Computed values

Compound & Symmetry & Case & Functional & Remark & Result & expt. \\
\hline
rhombohedral KLaTe$_{2}$ & R$\bar{3}$m & - & r2SCAN+rVV10 & - & calculated minimum direct band gap with spin-orbit coupling 2.22 eV & - \\
orthorhombic In$_{3}$GaO$_{6}$ & Cmc2$_{1}$ & positive charge carriers (holes) & HSE06 + spin-orbit coupling & - & Seebeck coefficient α for a doping density of 1e+18/cm³ at 600 K 733 μV K⁻¹; Seebeck coefficient α for a doping density of 1e+19/cm³ at 600 K 534 μV K⁻¹; Seebeck coefficient α for a doping density of 1e+20/cm³ at 600 K 336 μV K⁻¹; Seebeck coefficient α for a doping density of 1e+21/cm³ at 600 K 133 μV K⁻¹ & - \\
orthorhombic Ca$_{2}$ZnP$_{2}$ & Cmc2$_{1}$ & - & r2SCAN & - & n$_{a}$ 2.926; refractive index for light polarized along the b axis 2.870; index of refraction for c-polarized light 2.893 & - \\
triclinic BaAu$_{2}$GeSe$_{3}$S & P1 & - & r2SCAN+rVV10 and r2SCAN & - & main Raman peak position 214 cm⁻¹; percent area of the most intense Raman band 41; scattering efficiency per unit path length and solid angle of the strongest Raman peak 5800 ×10⁻⁹ per cm per sr; total Raman scattering efficiency 14000 ×10⁻⁹ per cm per sr; isotropic average of the electronic dielectric tensor 7.08 & - \\
trigonal ZnS & P3m1 & - & r2SCAN & - & frequency ω of the strongest infrared-active mode 273 cm⁻¹; absolute infrared intensity of the most intense band 345 km/mol; total integrated IR intensity 535 km/mol; highest infrared-active longitudinal optical mode frequency 343 cm⁻¹ & ZnS (β, F-43m): zone-centre LO phonon 352 cm⁻¹ \\
D022 TaAl$_{3}$ & - & - & r2SCAN & - & Drude plasma frequency in the a direction 1.9 eV; ħω_p,c 2.0 eV & - \\
tetragonal Ba$_{3}$Lu$_{2}$O$_{6}$ & I4/mmm & - & HSE06 & - & ε$_{∞}$ 3.66; refractive index n 1.91; Δn 0.044; sub-gap reflectivity R 0.098; electronic contribution to the polarizability 22.2 Å³ per formula unit & - \\
β-Ba(OH)$_{2}$ & - & positive charge carriers (holes) & r2SCAN + spin-orbit coupling & The holes are so heavy that they may hop rather than move in bands, which the calculation assumes & Seebeck coefficient α for a doping density of 1e+18/cm³ at room temperature 666 μV K⁻¹; Seebeck coefficient α for a doping density of 1e+19/cm³ at room temperature 468 μV K⁻¹; Seebeck coefficient α for a doping density of 1e+20/cm³ at room temperature 273 μV K⁻¹; Seebeck coefficient α for a doping density of 1e+21/cm³ at room temperature 99 μV K⁻¹ & - \\
SrMoO3 & P21/m & - & r2SCAN+U & - & square root of the a-axis mean-square displacement of Sr at 298 K 0.089 Å; rms displacement u$_{rms}$ of Sr along [010] at T = 298 K 0.084 Å; root mean square atomic displacement (Sr, ∥ c, 298 K) 0.085 Å; square root of the a-axis mean-square displacement of Mo at 298 K 0.052 Å; rms displacement u$_{rms}$ of Mo along [010] at T = 298 K 0.054 Å; root mean square atomic displacement (Mo, ∥ c, 298 K) 0.052 Å & - \\
orthorhombic MgTe$_{2}$O$_{5}$ & Pbcn & - & r2SCAN & - & ε$_{∞}$ 4.15; ε$_{0}$ − ε$_{∞}$ 10.5; refractive index n 2.04; Δn 0.131; sub-gap reflectivity R 0.117; electronic contribution to the polarizability 14.3 Å³ per formula unit & - \\
MgGeF6 & Fm-3m & - & r2SCAN & has imaginary modes & ε$_{∞}$ 1.88; refractive index n 1.37; Δn 0.000; sub-gap reflectivity R 0.024; electronic contribution to the polarizability 5.77 Å³ per formula unit; highest infrared-active longitudinal optical mode frequency 729 cm⁻¹ & - \\
orthorhombic ZrVP & Pnma & - & r2SCAN & - & electron–phonon coupling constant λ 0.32; relative contribution of the three lowest phonon branches to λ 12 %; critical temperature for superconductivity 0.00 K; superconducting Tc from anisotropic theory 0.00 K; electronic specific heat coefficient γ including electron-phonon enhancement 4.0 mJ/(K² mol of formula units); D(E$_{F}$) including both spins 0.43 per eV per atom & - \\
Th2PON & P3m1 & - & r2SCAN & without LO-TO splitting & maximum zone-center phonon frequency (no LO-TO splitting) 498 cm⁻¹ & - \\
tetragonal Cu$_{3}$PS$_{4}$ & I$\bar{4}$2m & positive charge carriers (holes) & r2SCAN + spin-orbit coupling & The undoped crystal's own electrons and holes change the coefficient by 10 μV/K or more up to 10¹⁸ per cm³ at 900 K, and the second set's often at heavier doping and lower temperature too. Those values hang on the gap, and on giving electrons and holes the same relaxation time. r2SCAN usually makes a gap too narrow. HSE06 gives these bands a gap of 2.11 eV & Seebeck coefficient α for a doping density of 1e+18/cm³ at room temperature 644 μV K⁻¹; Seebeck coefficient α for a doping density of 1e+19/cm³ at room temperature 449 μV K⁻¹; Seebeck coefficient α for a doping density of 1e+20/cm³ at room temperature 278 μV K⁻¹; Seebeck coefficient α for a doping density of 1e+21/cm³ at room temperature 140 μV K⁻¹ & - \\
La2Ni2O5 & C2/c & at 300 K & r2SCAN+U & - & κ$_{ph}$ ∥ a 3.4 W/(m K); κ$_{L}$,b 2.4 W/(m K); κ$_{lat}$ (c axis) 3.0 W/(m K) & - \\
SbBO3 & Cc & - & r2SCAN+rVV10 and r2SCAN & - & max. longitudinal piezo coefficient e 1.05 C m⁻²; highest longitudinal piezoelectric charge constant d 49.8 pC/N; maximum shear piezoelectric coefficient d 46.2 pC/N; magnitude of the hydrostatic piezoelectric coefficient d$_{h}$ 36.4 pC/N; longitudinal piezoelectric g constant maximised over direction 489 mV m/N; highest electromechanical coupling constant K² (thickness mode) 42.2 % & - \\